Computed values

HSE06 on r²SCAN geometries predicts that an O atom (bonded to 1 In and 3 Zn; 2.84 Å from the defect) at an O vacancy holding two H (charge +2; as one H on metal and a hydroxyl; the missing O was bonded to 1 In, 1 Ga and 1 Zn; nearest metals Ga at 1.6 Å, Zn at 2.0 Å, Zn at 3.0 Å, In at 3.0 Å and In at 3.6 Å) in low-density amorphous InGaZnO4 (5.24 g/cm³) (remark: such values missed their lab check; a learned potential made the glass) has a ¹⁷O quadrupole coupling constant (C_Q) of 2.78 MHz.